Computed values

Al3Sc (space group Pm-3m), randomly placed Ag atoms on Al sites, 12.0 per 100 lattice sites, or 16% of the Al sites / GGA-PBEsol / d_min(Ag–Ag): 2.89 Å / closest Ag···Sc contact: 2.87 Å / closest Ag···Al contact: 2.79 Å / d_min(Sc–Sc): 3.92 Å / closest Sc···Al contact: 2.80 Å / d_min(Al–Al): 2.82 Å